DFT results

Within vdW-DF2, Ce3Ga3Ge2O10S3 (space group P-62c) is found to have a net spin moment of 0.14 μ_B/atom.